First-principles data

According to r²SCAN, monoclinic CoAl2Ge2 in C2/m, #12 has a formation energy of -0.09 eV per atom.